{"formula": "gas-phase reaction MoO2(iPr-amd)2 → MoO(iPr-amd)2 + O", "case": "iPr-amd: N,N'-diisopropylacetamidinato", "xc": "ωB97M(2)//PBE0-D3(BJ)", "remark": "not checked against measurements; the functionals disagree widely", "bond dissociation enthalpy at 298 K [kJ/mol]": 538.4}
{"formula": "a-InGaZnO4 (cooling rate 3 K/ps)", "case": "O atom (bonded to 2 Ga and 1 Zn; 2.90 Å from the defect) at an O vacancy holding one H (charge -1; as H on metal; the missing O was bonded to 2 In and 1 Zn; nearest metals Zn at 1.4 Å, Ga at 1.5 Å, In at 2.4 Å, Zn at 2.9 Å and Zn at 3.5 Å)", "xc": "LAK on r²SCAN geometries", "remark": "such values missed their lab check; a learned potential made the glass; metals trap two of the electrons, and in HSE06 such forms are almost never as stable as charge +1", "quadrupole coupling C_Q of ¹⁷O [MHz]": 3.64}
{"formula": "NiSi2", "sg": "Fm-3m", "case": "carbon atoms inserted at random interstitial positions, defect-to-lattice-site ratio 12.1:100", "xc": "LDA on PBEsol geometries", "remark": "the lattice partly rebuilt itself on relaxing; a cell changed shape, which a film might not allow", "density of states at the Fermi level [states/(eV atom)]": 0.26}
{"formula": "amorphous SiO2 with 4.1 OH per nm²", "case": "reaction O-H* + Hf(NMe2)4 → O-Hf(NMe2)3* + HNMe2 (Hf(NMe2)4 = tetrakis(dimethylamido)hafnium) at a full inhibitor layer of tris(dimethylamino)(methyl)silane (bound by SiMe(NMe2)3 + H* → SiC5H15N2* + C2H7N; 1.4 per nm²), less one molecule per cell,, 1.45 nm² cell, gas at 10 Pa", "xc": "transition-state theory on r²SCAN+rVV10", "remark": "not checked against measurements; an upper limit; one patch of a glass that a learned potential made; the slab has a lower form; with estimated vibrations", "log10 of the reaction probability per collision (250 °C)": 0.0}